Computed values

| Crystal | Symmetry | Case | Theory | Result |
|---|---|---|---|---|
| LiAsF6·3H2O | P63mc, hexagonal | p-type carriers | HSE06 + spin-orbit coupling | Seebeck coefficient at 900 K (doping 1e+18 per cm³) 793 μV/K; Seebeck coefficient at 900 K (doping 1e+19 per cm³) 595 μV/K; Seebeck coefficient at 900 K (doping 1e+20 per cm³) 397 μV/K; Seebeck coefficient at 900 K (doping 1e+21 per cm³) 202 μV/K |
| TaSrF7 | P21/m, monoclinic | - | r²SCAN | rms displacement along one axis (F, 0 K) 6.5 pm; rms displacement along one axis (F, 300 K) 12.6 pm; rms displacement along one axis (Sr, 0 K) 4.2 pm; rms displacement along one axis (Sr, 300 K) 9.3 pm; rms displacement along one axis (Ta, 0 K) 3.0 pm; rms displacement along one axis (Ta, 300 K) 7.9 pm |